a mean-field microkinetic model on optB88-vdW//rev-vdW-DF2 (worse than guessing on published processes) run on NbSi2 film grown by thermal ALD from sequential NbF5 and SiH3Cl exposures, in that order, on Si-terminated NbSi2(10-12), doses: 10 Pa for 2 s then 100 Pa for 10 s, with 5 s purges (remark: this model missed its lab check; some by-products' volatility is assumed; saturation is unsure, as dense layers rebuild the surface; self-limited growth; the amount may depend on the film's assumed reach) finished: net growth per cycle (GPC) of Nb at 200 °C = 12 atoms/nm², net growth per cycle (GPC) of Si at 200 °C = 23 atoms/nm², net growth per cycle (GPC) of Nb at 300 °C = 14 atoms/nm², net growth per cycle (GPC) of Si at 300 °C = 28 atoms/nm², net growth per cycle (GPC) of Nb at 400 °C = 13 atoms/nm², net growth per cycle (GPC) of Si at 400 °C = 26 atoms/nm²